Formula; System; Method; Remark; Total electron-impact ionization cross section at 8 eV [Å²]; Total electron-impact ionization cross section at 10 eV [Å²]; Total electron-impact ionization cross section at 12 eV [Å²]; Total electron-impact ionization cross section at 15 eV [Å²]; Total electron-impact ionization cross section at 20 eV [Å²]; Total electron-impact ionization cross section at 30 eV [Å²]
gaseous MnCl(CO); name: carbonylchloromanganese; binary-encounter-Bethe (BEB) theory on G0W0 levels//ωB97X-D3(BJ); not checked against measurements; 0.0396; 0.182; 0.571; 1.77; 3.81; 6.82
gaseous Mo(O)Et; name: ethyloxomolybdenum; binary-encounter-Bethe (BEB) theory on G0W0 levels//ωB97X-D3(BJ); not checked against measurements; 0.0829; 0.602; 1.37; 3.01; 5.91; 9.83
gaseous Os(OH); name: hydroxoosmium; binary-encounter-Bethe (BEB) theory on G0W0 levels//ωB97X-D3(BJ); not checked against measurements; 0.0650; 0.712; 1.73; 3.19; 5.23; 7.63
gaseous Rh(CO)(N2); name: carbonyl(dinitrogen)rhodium; binary-encounter-Bethe (BEB) theory on G0W0 levels//ωB97X-D3(BJ); not checked against measurements; 0.0602; 0.684; 1.70; 3.02; 5.34; 8.98